Calculated properties

amorphous Si3N4 with 4.3 NH2 and 4.3 NH per nm², reaction N-H* + MoO2Cl2 → N-MoO2Cl* + HCl at a full inhibitor layer of pivalic acid (bound by tBuCOOH + NH2* → C5H9O2* + NH3; 3.4 per nm²), less one molecule per cell,, 1.16 nm² cell | rev-vdW-DF2//r2SCAN+rVV10 (remark: not checked against measurements; its edge-sharing tetrahedra may be unusually reactive; one patch of a glass that a learned potential made; the slab has a lower form) | energy of the transition state with respect to the separated reactants: 0.55 eV | surface reaction barrier starting from the adsorbed state: 1.38 eV | ΔE_rxn (separated reactants → adsorbed products): 0.36 eV | overall reaction energy, separated reactants to separated products: 0.26 eV
GaCl(NH₂)⁺ + NH₂⁻ channel in the electron-impact ion-pair dissociation of gas-phase GaCl(NH₂)₂ | B2GP-PLYP-D3(BJ)//ωB97X-D3(BJ) (remark: not checked against measurements) | 0 K thermochemical limit for the reaction: 10.54 eV